According to PBEsol, Au3PdNi (space group Cm, #8) has a formation energy from the elements of 0.01 eV/atom.

According to r2SCAN, Sr4O6S2 (space group P1, #1) has a formation energy from the elements of -2.54 eV/atom.